DFT results

formula	case	functional	remark	result
bare Si(001)-2×1	band of the Si-P stretch of PH2 bonded to Si (mixed with the motion of the slab's own bonds; one mode per cell) at the reacting site after the step PH3(g) → PH2* + H* (at the two atoms of one dimer (bare Si and bare Si)), A_cell = 2.4 nm²	PBEsol	not checked against measurements; the product may have lower forms; rough, from few k-points	integrated IR absorption intensity per cell, summed over both in-plane polarisations 11 km/mol
a free-standing (100) film of 8 cation layers cut from tetragonal (P42/nmc) ZrO2	indexed on a 3.6 × 3.6 × 5.2 Å cell, with 3 × (O added as a peroxide) on each face per 37 Å² cell	r2SCAN+rVV10	not checked against measurements; it may have no barrier to the lower form; only metastable	cation layer 1 effective coordination number (layers numbered from the surface, mean of top and bottom) 7.1; cation layer 2 effective coordination number (layers numbered from the surface, mean of top and bottom) 7.3; cation layer 3 effective coordination number (layers numbered from the surface, mean of top and bottom) 6.8; cation layer 4 effective coordination number (layers numbered from the surface, mean of top and bottom) 6.8
4-atom aluminum nucleus on the surface of monolayer WSe2	lowest-lying isomer found, unreacted with the support	r2SCAN+rVV10	this method missed its lab check; the program warned about an electronic state	binding energy per atom relative to isolated adatoms (positive = bound) 1.02 eV; energy cost of splitting off one atom as an isolated adatom 1.89 eV
amorphous Si3N4 with 4.3 NH2 and 4.3 NH per nm²	reaction Ru(tmm)(CO)3 → RuC7H6O3(NH2)* (in which the surface's Si-N bond parts, with what it took from the surface in brackets; Ru(tmm)(CO)3 = tricarbonyl(trimethylenemethane)ruthenium), 1.16 nm² cell, gas at 10 Pa	transition-state theory on ωB97M-V//r2SCAN+rVV10	r2SCAN+rVV10 missed its lab check on sticking probabilities; its edge-sharing tetrahedra may be unusually reactive; one patch of a glass that a learned potential made; the product can fall back, so it assumes a further step that takes 1 s; the slab has a lower form; with estimated vibrations	common logarithm of the net per-site reaction rate in s⁻¹ at 150 °C, competition from other reactions ignored -15.2; common logarithm of the net per-site reaction rate in s⁻¹ at 250 °C, competition from other reactions ignored -12.7; common logarithm of the net per-site reaction rate in s⁻¹ at 350 °C, competition from other reactions ignored -11.3; common logarithm of the net per-site reaction rate in s⁻¹ at 450 °C, competition from other reactions ignored -11.6
HF-dosed hydroxylated m-HfO2(001), 7.6 bridging OH/nm² before dosing and 5.7 HF/nm² adsorbed	A = 1.05 nm² per surface cell	r2SCAN+rVV10	a rebuilt layer, which a real surface needn't reach; from a provisional projection	mean ICOHP of the intact Hf–O back bonds before modification, for surface Hf bonded to 1 F of the added atoms -4.66 eV; avg. ICOHP (Hf–O back bonds, intact), after modification, surface Hf bound to 1 added F -4.27 eV
gas-phase dissociative ionization e⁻ + InMeCl → InCl + CH3⁺ + 2 e⁻	-	r2SCAN-D4//ωB97X-D3(BJ)	not checked against measurements	thermodynamic energy threshold E_thr at 0 K 10.72 eV
gaseous Ti(NH2)3	name: triamidotitanium	ωB97M-V without VV10//ωB97X-D3(BJ)	-	total dipole moment 0.00 D
adsorbed Ru cluster of size n = 6 on Ir(111)	adsorption only, no surface reaction	PBEsol	the same calculation in r2SCAN+rVV10 missed its lab check; its magnetic state differs between methods	energy of the heaped or upright form less the flat-lying form 1.21 eV
low-density a-InGaZnO4 (ρ = 4.75 g/cm³)	8 O atoms (those within 4 Å of the defect) at interstitial H (charge -1; as H on metal; nearest metals Ga at 1.6 Å, Ga at 3.3 Å, Zn at 3.5 Å, Zn at 3.5 Å and Ga at 3.6 Å)	r2SCAN	not checked against measurements; a learned potential made the glass; usually not the lowest form at this charge; includes a lasting rearrangement of the glass; without the cell's charged background, about 0.2 eV higher per unit of positive charge	mean initial-state O 1s core-level shift (CLS) in binding energy vs. the same atoms without the defect -0.12 eV
the reaction HCOOH* → HCOO* + H* on Rh(111)	-	rev-vdW-DF2	-	transition-state O–H bond length for the bond being broken 1.58 angstrom; ν_imag of the transition state (magnitude, slab frozen) 332 cm^-1; q_ads(TS), net Bader charge -0.41 e; ΔZPE‡ (forward) -0.20 eV
gas-phase reaction TiCp(OMe)3 + H2O → Ti(OH)(OMe)3 + CpH	-	ωB97M-V//PBE0-D3(BJ)	not checked against measurements; the barrier from the reactants' complex may be much higher	one-step barrier height in enthalpy at 298 K with respect to the free reactants 82.2 kJ/mol; activation Gibbs energy ΔG‡ at 298 K and 1 bar for a single step, with separated reactants as the zero of energy 129 kJ/mol; activation Gibbs energy ΔG‡ at 500 K and 1 bar for a single step, with separated reactants as the zero of energy 160 kJ/mol; activation Gibbs energy ΔG‡ at 700 K and 1 bar for a single step, with separated reactants as the zero of energy 191 kJ/mol
AlN(10-10) surface with each top-layer Al capped by one NH2 and each top-layer N by one H	band of the rock of NH2 bonded to Al (mixed with the rock of CH3 bonded to Si; one mode per cell) at the reacting site after the step N-H* + SiMe3(NMe2) → N-SiMe3* + HNMe2, A_cell = 0.9 nm²	rev-vdW-DF2	the product may have lower forms	harmonic vibrational wavenumber ν̃ 747 cm^-1